We ran DFT (r2SCAN) on a dilute Bi impurity in B2 CoFe (remark: it replaces Fe; with a chemical potential of -0.43 eV for the replaced atom) and found that its heat of solution from its element is 2.57 eV.

When the (011) surface of Li2CoGeS4 (Pc) (ending in half a plane of Li over S, from the bulk band edges) is calculated with DFT (r2SCAN), the electron affinity is 4.37 eV.